r²SCAN+rVV10 gives rock-salt tin antimonide (remark: doubtful) a density of states N(E) averaged over approximately EF ± 0.2 eV of 0.387 states/eV per atom.
DFT (PBEsol) predicts that delta-AuSn (P6_3/mmc) ((11-20) biaxial strain, ε = -1.5%) has a density of states N(E) averaged over approximately EF ± 0.2 eV of 0.328 states/eV per atom, a ⟨vF⟩ of 11.34 10⁵ m/s, an energy relative to the unstrained structure of 4.197 meV atom⁻¹ and a mean in-plane stress (negative in compression) of -2.057 GPa.
revPBE gives AgAuIn2 (Cmmm) a density of states N(E) averaged over approximately EF ± 0.2 eV of 0.282 states/eV per atom and a ⟨vF⟩ of 10.50 10⁵ m/s.
WC+SOC predicts that Pd2NiSi6 (Immm) has a density of states N(E) averaged over approximately EF ± 0.2 eV of 0.294 states/eV per atom.